Computed values

PBEsol run on RhAg4 (I4/m), under uniaxial strain of -1.2% in the [001] direction finished: lowest optical phonon at the zone centre (negative if imaginary) = 115.0 cm⁻¹
PET-MAD-S 1.6 (machine-learned potential) run on Sc5Nb2O12 (C2/m), ε_biax = -1.5% in the (100) plane, all other strains zero finished: lowest optical phonon at the zone centre (negative if imaginary) = 106.1 cm⁻¹
PBEsol run on PtSe (R3m) finished: lowest optical phonon at the zone centre (negative if imaginary) = 79.65 cm⁻¹
r2SCAN run on ZrGaIn2 (I4/mmm) finished: lowest optical phonon at the zone centre (negative if imaginary) = 86.68 cm⁻¹
LDA run on 1T-VSe2, [1-100]–[11-20] shear strain: +4.5% (remark: doubtful) finished: lowest optical phonon at the zone centre (negative if imaginary) = 150.7 cm⁻¹
PET-OMat-S (machine-learned potential) run on KIrSe2 (R3m) finished: lowest optical phonon at the zone centre (negative if imaginary) = 91.63 cm⁻¹
PET-MAD-S 1.6 (machine-learned potential) run on InHgF3 (Pm-3m) finished: lowest optical phonon at the zone centre (negative if imaginary) = -100.2 cm⁻¹
LDA run on Ge2STe (R3m), at 2 GPa finished: lowest optical phonon at the zone centre (negative if imaginary) = 50.10 cm⁻¹